Relaxed structures from a DFT study of Ga on As's site next to a vacancy of As in GaAs (F-43m)

They can include metastable forms and reference structures, such as a clean host or a free molecule. Learned potentials proposed many of the starting structures, and made any amorphous part.

A periodic cell (As126Ga129, charge -1), relaxed in r2SCAN:
255
Lattice="-11.3357 11.3357 11.3357 11.3357 -11.3357 11.3357 11.3357 11.3357 -11.3357" pbc="T T T"
As 7.091 7.095 -7.092
As 12.748 7.084 -7.085
As 9.921 9.919 -7.089
Ga 8.505 8.501 -5.673
Ga 14.16 8.506 -5.667
Ga 11.331 11.333 -5.665
Ga 8.498 14.167 -5.665
As 7.081 4.252 -4.25
As 4.26 7.094 -4.255
As 9.918 7.082 -4.252
As 7.088 9.918 -4.254
As 7.078 15.589 -4.252
As 12.749 9.919 -4.243
Ga 11.333 2.831 -2.83
Ga 14.174 5.648 -2.834
Ga 2.844 5.711 -2.804
Ga 8.5 5.662 -2.836
Ga 5.673 8.505 -2.831
Ga 11.335 8.492 -2.829
Ga 2.839 11.339 -2.832
Ga 8.507 11.327 -2.831
Ga 5.665 14.161 -2.843
Ga 2.841 16.991 -2.835
As 7.099 1.411 -1.407
As 15.61 4.231 -1.427
As 4.258 4.254 -1.421
As 9.92 4.254 -1.41
As 1.417 7.118 -1.398
As 7.087 7.083 -1.415
As 12.757 7.067 -1.421
As 4.255 9.922 -1.413
As 9.922 9.912 -1.413
As 7.075 12.747 -1.431
As 1.417 12.751 -1.414
As 4.256 15.576 -1.417
As 1.429 18.378 -1.395
Ga 2.848 2.846 0.006
Ga 8.511 2.826 0.003
Ga 14.184 2.83 -0.002
Ga 19.813 2.778 -0.038
Ga 0.011 5.695 0.017
Ga 5.67 5.667 0.002
Ga 11.334 5.675 0.014
Ga 16.998 5.661 0.006
Ga 2.838 8.521 0.019
Ga 8.506 8.496 0.007
Ga 14.144 8.497 0.012
Ga -0.004 11.345 0.012
Ga 5.681 11.33 0.004
Ga 11.33 11.326 0.026
Ga 2.835 14.168 0.003
Ga 8.497 14.152 -0.013
Ga -0.003 16.985 0.012
Ga 5.666 17.002 -0.002
Ga 2.833 19.828 -0.006
As 7.081 -1.413 1.413
As 4.249 1.409 1.415
As 9.929 1.415 1.42
As 15.645 1.403 1.359
As 21.256 1.413 1.406
As 7.085 4.24 1.412
As 12.761 4.249 1.416
As 18.431 4.231 1.394
As 1.414 4.251 1.418
As 4.249 7.084 1.418
As 9.92 7.095 1.442
As 1.415 9.93 1.431
As 7.091 9.915 1.427
As 12.754 9.91 1.431
As 4.253 12.745 1.419
As -1.427 12.753 1.426
As 1.416 15.573 1.429
As 1.414 21.25 1.408
Ga 5.649 -2.814 2.83
Ga 11.343 -2.833 2.833
Ga 2.818 0 2.829
Ga 8.5 0.004 2.829
Ga 14.205 0.001 2.798
Ga 19.839 -0.003 2.825
Ga -0.006 2.827 2.831
Ga 5.665 2.832 2.832
Ga 11.345 2.834 2.835
Ga 17.005 2.83 2.82
Ga 2.834 5.669 2.838
Ga 8.503 5.655 2.827
Ga 14.163 5.679 2.841
Ga 0 8.506 2.844
Ga 5.674 8.492 2.835
Ga 2.839 11.336 2.85
Ga 8.561 11.305 2.831
Ga -0.006 14.163 2.843
Ga 5.662 14.181 2.82
Ga 2.83 17.005 2.834
Ga -0.005 19.833 2.825
Ga 11.325 8.544 2.871
As 9.922 -1.41 4.245
As 15.595 -1.418 4.239
As 12.774 1.411 4.23
As 18.422 1.416 4.245
As 15.588 4.249 4.242
As 7.063 7.042 4.239
As -4.246 7.067 4.247
As 7.077 12.711 4.23
As -1.425 15.587 4.249
As 7.066 -4.217 4.251
As 4.237 -1.406 4.253
As 1.409 1.415 4.251
As 7.082 1.415 4.251
As -1.414 4.244 4.252
As 4.239 4.238 4.252
As 9.923 4.246 4.252
As 1.417 7.084 4.255
As 12.744 7.093 4.26
As -1.424 9.919 4.255
As 4.26 9.914 4.254
As 9.911 9.939 4.343
As 1.417 12.75 4.259
As 4.25 15.586 4.254
Ga 8.465 8.472 5.633
Ga 5.651 -5.641 5.657
Ga 11.321 -5.639 5.683
Ga 8.491 -2.806 5.666
Ga 14.171 -2.833 5.66
Ga 5.656 0.009 5.672
Ga 11.344 0.007 5.66
Ga 17.006 -0.003 5.662
Ga 2.825 2.828 5.674
Ga 8.501 2.835 5.668
Ga 14.169 2.834 5.659
Ga 5.656 5.649 5.671
Ga 0.002 5.663 5.673
Ga 11.329 5.677 5.675
Ga 16.99 5.675 5.67
Ga -2.839 8.492 5.669
Ga 2.843 8.497 5.673
Ga -0.003 11.333 5.673
Ga 5.682 11.3 5.701
Ga -2.848 14.165 5.663
Ga 2.837 14.163 5.674
Ga -0.005 16.999 5.666
Ga 11.005 11.534 5.998
As 7.073 -7.066 7.113
As 12.808 -7.032 7.06
As 4.244 -4.243 7.096
As 9.919 -4.21 7.085
As 7.074 -1.404 7.093
As 12.758 -1.41 7.081
As -1.417 1.418 7.09
As 4.242 1.417 7.095
As 9.918 1.416 7.086
As 15.584 1.415 7.075
As 7.082 4.242 7.091
As 12.752 4.246 7.08
As 1.419 4.251 7.093
As -1.416 7.082 7.086
As 4.266 7.088 7.09
As 9.917 7.093 7.087
As 15.562 7.095 7.083
As -4.255 9.912 7.082
As 1.421 9.919 7.082
As 7.148 9.93 7.087
As 12.661 9.939 7.092
As 4.262 12.748 7.083
As -7.071 12.771 7.099
As -1.422 12.754 7.085
As 1.416 15.58 7.082
Ga 8.945 11.421 8.059
Ga 8.514 -5.623 8.49
Ga 5.658 -2.819 8.516
Ga 11.337 -2.806 8.513
Ga 2.825 0.002 8.519
Ga 8.488 0.014 8.516
Ga 0.005 2.83 8.516
Ga 5.663 2.834 8.515
Ga 11.336 2.835 8.503
Ga -2.832 5.662 8.503
Ga 2.845 5.669 8.51
Ga 8.512 5.669 8.492
Ga -5.675 8.496 8.497
Ga 0.006 8.501 8.498
Ga 5.707 8.52 8.489
Ga 11.371 8.472 8.538
Ga -2.837 11.327 8.497
Ga 2.843 11.332 8.5
Ga 5.706 14.113 8.527
Ga -5.654 14.152 8.507
Ga 11.582 -8.266 8.702
As 7.273 12.669 9.73
As 9.89 -7.066 9.931
As 7.079 -4.247 9.925
As 4.238 -1.415 9.94
As 9.911 -1.404 9.929
As 1.413 1.415 9.939
As 7.059 1.41 9.945
As 4.243 4.241 9.935
As 9.913 4.242 9.922
As -1.418 4.252 9.922
As -4.253 7.083 9.916
As 1.424 7.095 9.913
As 7.09 7.079 9.913
As -7.095 9.915 9.912
As -1.413 9.918 9.915
As 4.275 9.922 9.905
As 9.917 9.93 9.856
As -9.898 12.711 9.927
As 1.423 12.751 9.917
Ga 5.773 11.351 11.231
Ga 8.487 -2.819 11.345
Ga 8.488 2.834 11.341
Ga 0.017 5.666 11.334
Ga 5.669 5.666 11.334
Ga -2.836 8.505 11.331
Ga 2.854 8.504 11.328
Ga 8.514 8.52 11.297
Ga -5.672 11.33 11.322
Ga 0.006 11.333 11.333
Ga 11.303 11.3 11.321
Ga 5.612 0.022 11.392
Ga 2.831 2.825 11.38
As -1.431 1.435 12.739
As -4.247 4.254 12.745
As -1.412 7.094 12.744
As 9.914 7.088 12.737
As 1.429 9.917 12.744
As 7.099 9.922 12.729
As 4.25 -4.252 12.754
As 9.908 -4.243 12.76
As 7.064 -1.415 12.766
As 4.162 1.375 12.842
As 1.388 4.247 12.76
As 7.069 4.241 12.761
As -7.086 7.084 12.754
As 4.25 7.079 12.754
Ga 5.675 8.504 14.15
Ga 8.502 -5.687 14.166
Ga 5.656 -2.839 14.195
Ga 8.484 0.002 14.179
Ga 0.053 2.749 14.219
Ga 5.624 2.825 14.173
Ga 2.836 5.637 14.167
Ga -2.864 5.711 14.16
Ga 8.494 5.669 14.158
Ga 2.636 0.029 14.367
As -1.392 4.304 15.531
As 4.237 -1.426 15.585
As 7.065 1.415 15.591
As 4.243 4.247 15.616
As 1.422 7.08 15.582
Ga 1.206 1.394 15.797
Ga -3.035 3.07 16.757
Ga 2.796 -2.791 17.015
Ga 5.642 -0.01 17.009
Ga 2.785 2.749 16.95
Ga 5.669 5.666 16.987
Ga 2.837 -0.031 19.778

A periodic cell (As126Ga129, charge -1), relaxed in HSE06:
255
Lattice="-11.3671 11.3671 11.3671 11.3671 -11.3671 11.3671 11.3671 11.3671 -11.3671" pbc="T T T"
Ga 11.372 8.529 -8.528
As 7.12 7.133 -7.102
As 9.949 9.956 -7.114
As 7.11 12.79 -7.101
Ga 5.712 5.73 -5.661
Ga 11.369 5.685 -5.682
Ga 8.54 8.544 -5.681
Ga 14.21 8.518 -5.693
Ga 5.684 11.367 -5.686
As 9.945 7.104 -4.265
As 12.774 9.932 -4.291
As 7.108 9.952 -4.261
As 4.269 18.456 -4.25
As 7.102 4.269 -4.244
As 4.256 7.118 -4.245
Ga 14.211 5.678 -2.853
Ga 5.678 14.207 -2.853
Ga 5.697 2.834 -2.807
Ga 11.369 2.842 -2.841
Ga 2.821 5.704 -2.817
Ga 8.529 5.687 -2.834
Ga 5.685 8.535 -2.836
Ga 11.365 8.525 -2.846
Ga 8.532 11.368 -2.839
Ga 2.841 17.039 -2.834
As 7.123 1.415 -1.398
As 4.259 4.271 -1.415
As 9.949 4.259 -1.418
As 15.634 4.261 -1.428
As 1.406 7.133 -1.401
As 7.103 7.107 -1.418
As 12.786 7.089 -1.441
As 9.951 9.945 -1.421
As 4.259 9.952 -1.416
As 7.093 12.79 -1.437
As 4.264 15.621 -1.418
As 1.419 18.453 -1.408
Ga 2.827 2.848 -0.007
Ga 8.538 2.837 0.013
Ga 14.214 2.844 -0.004
Ga 5.679 5.685 0.003
Ga 11.37 5.682 -0.002
Ga 17.044 5.687 0.002
Ga 2.834 8.539 0.011
Ga 8.526 8.528 0
Ga 14.208 8.507 -0.029
Ga 5.688 11.37 -0.001
Ga 11.37 11.36 0.018
Ga 2.844 14.198 0.001
Ga 8.522 14.192 -0.01
Ga 0 17.035 0.004
Ga 5.69 17.041 0.005
Ga 2.844 19.883 0.002
As 4.258 1.42 1.413
As 9.956 1.415 1.428
As 15.63 1.421 1.422
As 1.398 4.283 1.41
As 7.101 4.258 1.419
As 12.795 4.263 1.419
As 4.258 7.11 1.422
As 9.939 7.091 1.414
As 12.789 9.891 1.395
As 1.412 9.955 1.43
As 7.109 9.952 1.42
As 4.268 12.788 1.428
As 1.421 15.618 1.424
As 4.265 18.466 1.422
Ga 5.679 -2.836 2.842
Ga 17.049 -2.834 2.835
Ga 2.837 0.002 2.836
Ga 8.528 -0.01 2.842
Ga 14.205 -0.001 2.842
Ga 19.891 0.006 2.833
Ga -0.002 2.847 2.834
Ga 5.678 2.837 2.837
Ga 11.375 2.842 2.841
Ga 17.054 2.845 2.843
Ga -2.84 5.688 2.84
Ga 2.831 5.686 2.835
Ga 8.52 5.678 2.839
Ga 14.21 5.691 2.843
Ga -0.021 8.53 2.839
Ga 5.686 8.53 2.834
Ga 11.344 8.514 2.846
Ga 2.844 11.366 2.846
Ga 8.553 11.368 2.835
Ga -0.003 14.202 2.842
Ga 5.7 14.209 2.847
Ga 2.847 17.042 2.84
Ga -2.823 17.078 2.855
As -1.451 9.956 4.246
As 7.095 -4.247 4.262
As 4.257 -1.415 4.257
As 9.948 -1.431 4.261
As 15.627 -1.422 4.263
As 1.419 1.426 4.255
As 7.102 1.416 4.256
As 12.782 1.417 4.268
As -1.418 4.264 4.26
As 4.252 4.259 4.253
As 9.951 4.261 4.256
As 15.63 4.263 4.263
As 1.411 7.108 4.259
As 7.094 7.097 4.254
As 12.787 7.103 4.267
As 4.266 9.943 4.266
As 9.938 9.929 4.274
As -4.265 12.753 4.294
As 1.419 12.787 4.262
As 7.123 12.789 4.261
As -1.423 15.627 4.265
As 4.271 15.632 4.267
As 1.421 18.464 4.254
Ga 5.692 -5.675 5.693
Ga 14.201 -2.855 5.674
Ga 8.52 -2.84 5.69
Ga -0.001 0.007 5.674
Ga 5.672 0.008 5.684
Ga 11.353 -0.004 5.692
Ga -2.829 2.84 5.693
Ga 2.846 2.834 5.683
Ga 8.53 2.839 5.669
Ga 14.205 2.842 5.681
Ga -5.679 5.687 5.679
Ga 0.003 5.68 5.687
Ga 5.674 5.683 5.666
Ga 11.366 5.684 5.684
Ga -2.849 8.523 5.68
Ga 2.842 8.518 5.684
Ga 8.519 8.516 5.669
Ga 14.203 8.514 5.714
Ga -0.013 11.366 5.668
Ga 5.699 11.37 5.676
Ga -2.837 14.222 5.71
Ga 2.848 14.207 5.679
As 12.809 -7.077 7.128
As 9.946 -4.262 7.101
As 4.265 -4.247 7.115
As 7.093 -1.413 7.106
As 12.779 -1.428 7.104
As -1.4 1.422 7.119
As 4.259 1.421 7.112
As 9.923 1.417 7.117
As 15.623 1.419 7.098
As -4.256 4.264 7.103
As 1.427 4.254 7.107
As 7.114 4.274 7.072
As 12.784 4.258 7.106
As -1.42 7.104 7.101
As 4.263 7.089 7.111
As 9.947 7.106 7.103
As -4.267 9.944 7.104
As 1.416 9.949 7.091
As 7.112 9.946 7.1
As 12.777 9.926 7.123
As -1.422 12.779 7.11
As 4.27 12.788 7.098
As 1.422 15.623 7.097
As -7.089 12.806 7.155
Ga 8.519 -5.67 8.529
Ga 11.344 -2.836 8.532
Ga 2.815 -0.031 8.505
Ga 14.204 -0.005 8.52
Ga 11.36 2.837 8.523
Ga 5.71 2.868 8.498
Ga -2.825 5.674 8.532
Ga 2.848 5.657 8.543
Ga 8.526 5.684 8.511
Ga -5.678 8.517 8.535
Ga 0.007 8.523 8.517
Ga 5.686 8.529 8.514
Ga 11.377 8.513 8.535
Ga -2.847 11.356 8.533
Ga 2.843 11.369 8.514
Ga 8.545 11.386 8.503
Ga 5.695 14.214 8.516
Ga 5.672 -2.805 8.553
Ga 8.481 0.009 8.552
Ga 0.035 2.835 8.558
As 9.941 -7.1 9.939
As 12.783 1.417 9.945
As 9.938 4.26 9.944
As 1.435 7.106 9.933
As 7.105 7.103 9.938
As -1.413 9.937 9.946
As 4.263 9.949 9.938
As 9.945 9.946 9.938
As 1.424 12.785 9.944
As 7.108 12.788 9.938
As 7.088 -4.244 9.952
As 4.242 -1.373 9.972
As 9.918 -1.406 9.955
As 1.463 1.389 9.973
As 7.035 1.428 9.972
As 4.276 4.213 9.96
As -1.402 4.253 9.955
As -4.251 7.093 9.95
As -7.103 9.938 9.952
Ga 8.52 2.815 11.341
Ga 5.656 5.696 11.342
Ga 8.523 -8.519 11.359
Ga 11.326 -5.65 11.365
Ga 8.417 -2.743 11.383
Ga 11.358 0.002 11.367
Ga 5.28 0.381 11.448
Ga 3.137 2.534 11.431
Ga 0.105 5.609 11.361
Ga -2.806 8.49 11.373
Ga 2.846 8.527 11.36
Ga 8.522 8.532 11.357
Ga -5.676 11.353 11.372
Ga 0.005 11.362 11.367
Ga 5.683 11.374 11.357
As 6.914 -1.252 12.732
As 1.555 4.126 12.722
As 9.945 -9.943 12.781
As 7.104 -7.102 12.786
As 4.262 -4.26 12.785
As 9.885 -4.208 12.777
As -1.426 1.437 12.769
As 9.935 1.422 12.789
As -4.253 4.263 12.787
As 7.125 4.29 12.753
As -1.368 7.051 12.775
As 4.262 7.108 12.787
As 9.951 7.111 12.778
As -9.947 9.946 12.78
As -4.244 9.926 12.784
As 1.422 9.94 12.788
As 7.101 9.951 12.781
Ga 5.699 -2.826 14.188
Ga 8.481 -0.014 14.162
Ga 0.04 2.826 14.2
Ga 2.831 5.648 14.165
Ga -2.842 5.697 14.218
Ga 0.005 8.505 14.207
Ga 2.63 -0.099 14.403
Ga 5.907 3.112 14.471
As 7.107 -4.259 15.616
As 4.274 -1.466 15.629
Ga 1.429 1.544 15.621
As -1.42 4.28 15.59
As 1.427 7.078 15.617
As 4.24 4.319 15.701
Ga 0.103 0.003 16.954
Ga -2.797 2.844 17.039
Ga -0.002 5.661 17.047
Ga 5.623 -0.013 17.085
Ga 2.817 2.797 17.075
As -1.383 1.391 18.436
As -4.247 4.262 18.463
Ga 2.839 -0.012 19.891
Ga -0.003 2.846 19.865
As 1.415 1.424 21.305
Ga -0.002 0.002 22.724

A periodic cell (As126Ga129, charge +1), relaxed in DD-r2SCAN (8.6% exact exchange):
255
Lattice="-11.3151 11.3151 11.3151 11.3151 -11.3151 11.3151 11.3151 11.3151 -11.3151" pbc="T T T"
Ga 11.308 11.319 -11.309
As 9.897 12.73 -9.895
Ga 11.3 8.5 -8.489
As 12.711 7.096 -7.067
As 9.893 9.907 -7.072
Ga 11.306 5.662 -5.664
Ga 8.481 8.488 -5.66
Ga 8.479 14.146 -5.657
Ga 5.651 11.319 -5.645
As 18.334 4.287 -4.221
As 9.896 7.072 -4.246
As 7.07 9.895 -4.247
As 4.24 12.73 -4.231
Ga 8.499 11.319 -2.858
Ga 5.659 2.832 -2.828
Ga 16.977 2.808 -2.793
Ga 8.489 5.645 -2.84
Ga 2.832 5.668 -2.821
Ga 14.139 5.657 -2.84
Ga 5.648 8.47 -2.85
Ga 11.319 8.48 -2.838
Ga 2.833 11.321 -2.795
Ga 5.651 14.157 -2.823
Ga 2.836 16.983 -2.834
As 7.085 12.71 -1.458
As 1.419 1.409 -1.408
As 7.064 1.417 -1.411
As 12.721 1.421 -1.413
As 18.381 1.414 -1.383
As 4.241 4.243 -1.416
As 9.902 4.237 -1.419
As 15.554 4.244 -1.42
As 7.066 7.049 -1.436
As 1.418 7.077 -1.409
As 12.731 7.067 -1.419
As 4.265 9.873 -1.439
As 9.897 9.89 -1.428
As 1.465 12.762 -1.362
As 4.231 15.577 -1.422
Ga 5.65 0.005 -0.003
Ga 11.31 -0.001 0.001
Ga 16.956 -0.012 0.021
Ga 2.832 2.836 0.005
Ga 8.487 2.825 -0.003
Ga 14.149 2.821 0
Ga 11.334 5.633 -0.01
Ga 0.006 5.668 0.005
Ga 5.656 5.655 0.001
Ga 16.972 5.656 0.001
Ga 8.516 8.42 -0.033
Ga 2.828 8.513 0.001
Ga 14.148 8.478 -0.009
Ga 0.032 11.321 0.005
Ga 11.33 11.296 -0.035
Ga 5.629 11.356 -0.031
Ga 8.424 14.163 -0.042
Ga -0.007 16.983 0.009
Ga 2.946 14.142 0.118
As 7.039 9.826 1.336
As 1.409 -1.41 1.411
As 7.069 -1.405 1.411
As 12.733 -1.406 1.414
As 18.379 -1.414 1.423
As 4.241 1.416 1.414
As 9.901 1.415 1.414
As 15.553 1.412 1.421
As 1.411 4.243 1.414
As 7.07 4.235 1.411
As 12.739 4.231 1.415
As 18.375 4.239 1.419
As 9.92 7.036 1.409
As 4.236 7.07 1.409
As 1.389 9.873 1.438
As 12.73 9.897 1.409
Ga 4.275 12.585 1.448
As -1.404 12.73 1.413
As 1.405 15.577 1.404
Ga 8.755 10.989 2.496
Ga 5.408 14.291 2.581
Ga 5.639 -2.81 2.812
Ga 11.317 -2.81 2.829
Ga 16.965 -2.831 2.838
Ga 2.824 0.005 2.823
Ga 8.484 0.003 2.828
Ga 14.142 0 2.839
Ga 19.792 0.005 2.836
Ga -0.001 2.832 2.832
Ga 5.658 2.825 2.831
Ga 11.322 2.818 2.831
Ga 16.966 2.825 2.836
Ga 8.499 5.627 2.822
Ga 14.152 5.647 2.825
Ga 2.829 5.655 2.829
Ga 5.668 8.443 2.841
Ga 11.346 8.443 2.809
Ga -0.022 8.47 2.82
Ga -2.818 11.319 2.824
Ga 2.797 11.356 2.802
Ga 0.005 14.157 2.824
Ga -2.831 16.977 2.829
Ga 2.787 17.004 2.819
As 7.069 -4.202 4.242
As 12.739 -4.226 4.236
As 18.385 -4.244 4.242
As 4.238 -1.405 4.241
As 9.905 -1.401 4.245
As 15.557 -1.412 4.248
As 1.416 1.417 4.237
As 7.074 1.415 4.247
As 18.379 1.415 4.249
As -1.424 4.238 4.241
As 4.238 4.235 4.243
As 9.907 4.23 4.248
As 15.557 4.241 4.249
As 1.391 7.049 4.238
As 7.068 7.028 4.241
As 4.163 9.826 4.212
As -1.419 9.895 4.243
As -1.419 15.562 4.24
As 12.732 1.414 4.251
As 12.739 7.058 4.252
As 9.916 9.872 4.27
As 1.369 12.71 4.257
As 4.234 15.618 4.256
Ga 5.632 -5.588 5.636
Ga 0.004 0.004 5.645
Ga 8.471 8.426 5.644
Ga 2.785 14.163 5.597
Ga 11.344 -5.618 5.672
Ga 2.821 -2.815 5.654
Ga 8.489 -2.803 5.662
Ga 14.147 -2.817 5.671
Ga 5.655 0.003 5.657
Ga 11.32 0.004 5.669
Ga 2.824 2.825 5.66
Ga 8.495 2.817 5.668
Ga 14.146 2.827 5.669
Ga -0.013 5.645 5.662
Ga 5.65 5.627 5.672
Ga 11.319 5.64 5.663
Ga -5.659 5.662 5.657
Ga 2.794 8.42 5.689
Ga -2.833 8.488 5.654
Ga -0.03 11.32 5.672
Ga -2.829 14.146 5.652
Ga 5.323 10.989 5.928
As 12.734 -7.068 7.071
As 15.557 -4.261 7.054
As 4.235 -4.217 7.086
As 9.901 -4.227 7.074
As 1.411 -1.408 7.071
As 7.072 -1.401 7.078
As 12.735 -1.403 7.083
As -1.404 1.415 7.053
As 4.242 1.415 7.074
As 9.914 1.418 7.087
As -4.248 4.247 7.069
As 1.408 4.237 7.075
As 7.075 4.23 7.08
As 12.732 4.241 7.083
As 4.236 7.036 7.093
As -1.419 7.072 7.069
As 9.903 7.063 7.076
As -4.245 9.907 7.066
As 1.399 9.89 7.07
As 7.097 9.872 7.089
As 12.727 9.9 7.07
As -7.068 12.73 7.07
As -1.435 12.73 7.084
As 9.916 12.696 7.089
As 4.208 12.769 7.073
As -4.246 15.553 7.064
As 1.41 15.56 7.065
Ga 11.343 -8.466 8.516
Ga 8.5 -5.618 8.517
Ga 5.656 -2.81 8.49
Ga 11.325 -2.815 8.497
Ga 2.829 -0.001 8.483
Ga 8.496 0.004 8.493
Ga -0.013 2.829 8.481
Ga 5.658 2.818 8.495
Ga 11.345 2.811 8.518
Ga 2.817 5.633 8.507
Ga 8.49 5.64 8.492
Ga -2.837 5.662 8.479
Ga 5.636 8.443 8.519
Ga -5.662 8.5 8.473
Ga -0.011 8.48 8.492
Ga 11.314 8.484 8.487
Ga -8.482 11.319 8.481
Ga -2.842 11.319 8.492
Ga 2.792 11.296 8.502
Ga 8.464 11.323 8.531
Ga -0.007 14.144 8.475
As 9.898 -7.068 9.907
As 7.063 -4.226 9.911
As 4.241 -1.406 9.906
As 9.911 -1.403 9.908
As 1.414 1.421 9.894
As 7.078 1.414 9.905
As -1.423 4.245 9.898
As 4.242 4.231 9.912
As 9.91 4.241 9.905
As -4.24 7.096 9.884
As 1.408 7.067 9.904
As 7.079 7.058 9.912
As 12.724 7.075 9.897
As -7.077 9.905 9.897
As -1.417 9.907 9.899
As 4.236 9.897 9.903
As 9.897 9.9 9.9
Ga 8.49 -8.476 11.335
Ga 8.499 -2.817 11.319
Ga 5.666 0 11.314
Ga 2.828 2.821 11.322
Ga 8.497 2.827 11.319
Ga 5.652 5.647 11.325
Ga -5.669 5.689 11.275
Ga -0.013 5.657 11.312
Ga -8.495 8.492 11.308
Ga -2.834 8.5 11.309
Ga 2.818 8.478 11.321
Ga 8.476 8.491 11.325
As 9.881 -4.261 12.729
As 4.243 -4.244 12.728
As 7.075 -1.412 12.73
As 4.248 1.412 12.726
As -1.415 1.454 12.696
As 1.407 4.244 12.727
As 7.076 4.241 12.729
As -4.232 4.302 12.722
As -7.081 7.081 12.722
As -1.402 7.098 12.723
As 4.24 7.071 12.731
As 9.89 7.084 12.729
Ga 8.475 -5.664 14.146
Ga 5.665 -2.831 14.138
Ga 2.848 -0.012 14.129
Ga 0.034 2.808 14.15
Ga 5.664 2.825 14.139
Ga -2.852 5.727 14.12
Ga 2.828 5.656 14.145
As 4.246 4.24 15.547
As -1.394 4.287 15.507
As 7.069 -4.244 15.557
As 4.25 -1.414 15.552
As 1.444 1.414 15.553
As 7.076 1.415 15.552
Ga 2.837 -2.824 16.964
Ga 0.043 0.008 16.951
Ga 5.663 0.005 16.964
Ga 2.847 2.839 16.978
Ga 5.658 5.651 16.963
Ga -2.538 3.15 17.265
As 4.241 -4.231 18.378
